## Ba2MgZrSe5 in Cmc21
r2SCAN+rVV10 results
hole effective mass along b: 0.81 mₑ
effective hole mass along the crystallographic c axis: 1.5 mₑ
hole effective mass along [100]: 2.1 mₑ

## PbAgSr₂Cl₈ in P1̄
r2SCAN+rVV10 results
hole mass along an axis tilted 8° from [11̄0]: 15 mₑ
hole mass along an axis tilted 12° from [101̄]: 26 mₑ